DFT results

| crystal | space group | case | method | result | lab value |
|---|---|---|---|---|---|
| tetragonal AuCu$_{2}$Al$_{3}$ | P4/mmm, no. 123 | - | HSE06 | density of states within about 0.2 eV of the Fermi level 0.144 states/eV per atom | - |
| rhombohedral Ni$_{3}$In$_{2}$Sn$_{3}$ | R$\bar{3}$m, no. 166 | - | LDA | density of states within about 0.2 eV of the Fermi level 0.493 states/eV per atom | - |
| Ta2WB6 | R-3m | +1% uniaxial strain along [11-20] | MS-PBEl | density of states within about 0.2 eV of the Fermi level 0.359 states/eV per atom; energy relative to the unstrained cell 1.328 meV/atom; uniaxial stress, positive in tension 4.842 GPa | - |
| trigonal Sb$_{2}$Ga$_{2}$SSe$_{5}$ | P$\bar{3}$m1, no. 164 | [11$\bar{2}$0] axis strained by +1%, remaining dimensions unchanged | rev-vdW-DF2 | density of states within about 0.2 eV of the Fermi level 0.184 states/eV per atom; energy relative to the unstrained cell 0.611 meV/atom; uniaxial stress, positive in tension 0.865 GPa | - |
| cubic Ti$_{3}$GaC | Pm$\bar{3}$m, no. 221 | -1.5% equibiaxial strain in (001) | LDA | density of states within about 0.2 eV of the Fermi level 0.630 states/eV per atom | - |
| orthorhombic Hf$_{3}$Nb$_{2}$Pt | Cmmm, no. 65 | cell parameters taken from Ta$_{3}$Nb$_{2}$Pt | SG4 | density of states within about 0.2 eV of the Fermi level 1.097 states/eV per atom | - |
| La2Cu2AlGa5 | Amm2 | +2.4% uniaxial strain along [001] | HISS+SOC | density of states within about 0.2 eV of the Fermi level 0.259 states/eV per atom | - |
| hexagonal YPd$_{2}$In$_{3}$ | P6/mmm, no. 191 | - | HSE06 | density of states within about 0.2 eV of the Fermi level 0.363 states/eV per atom | - |
| rhombohedral Hf$_{5}$ZrS$_{3}$ | R3, no. 146 | - | SCAN | density of states within about 0.2 eV of the Fermi level 0.280 states/eV per atom | - |
| tetragonal Np | P4/nmm, no. 129 | +2.4% equibiaxial strain in (001) | r2SCAN+SOC | density of states within about 0.2 eV of the Fermi level 2.667 states/eV per atom; mean Fermi velocity 1.558 10⁵ m/s; mean in-plane stress, positive in tension 9.338 GPa | - |
| cubic Ba$_{2}$FePtO$_{6}$ | Fm$\bar{3}$m, no. 225 | - | OFR2 | density of states within about 0.2 eV of the Fermi level 0.475 states/eV per atom; spin polarisation near the Fermi level -30.80 %; largest spin moment on one atom 3.721 μB | - |
| orthorhombic In$_{3}$S$_{4}$ | Cmmm, no. 65 | under uniaxial strain of -3% in the [010] direction | PBEsol | density of states within about 0.2 eV of the Fermi level 0.137 states/eV per atom; uniaxial stress, positive in tension -3.732 GPa | - |
| Y4PtGa3 | Imm2 | at 2 GPa | HSE06 | density of states within about 0.2 eV of the Fermi level 0.445 states/eV per atom | - |
| CrSi2-type TaGe$_{2}$ | - | - | SCAN | density of states within about 0.2 eV of the Fermi level 0.363 states/eV per atom | - |
| rock-salt ScP | Fm-3m | - | SOGGA | density of states within about 0.2 eV of the Fermi level 0.134 states/eV per atom; energy relative to the NiAs type structure -131.0 meV/atom | - |
| cubic CoPt$_{3}$ | Pm$\bar{3}$m, no. 221 | [001] axis strained by +1%, remaining dimensions unchanged | LDA (VWN) | density of states within about 0.2 eV of the Fermi level 1.410 states/eV per atom; mean Fermi velocity 3.312 10⁵ m/s; spin polarisation near the Fermi level -40.02 %; largest spin moment on one atom 1.885 μB | unstrained CoPt3 (L1_2 ordered, Pm-3m): ordered moment 1.64 μB (for Co, bulk, chemically ordered, polarized neutron scattering) |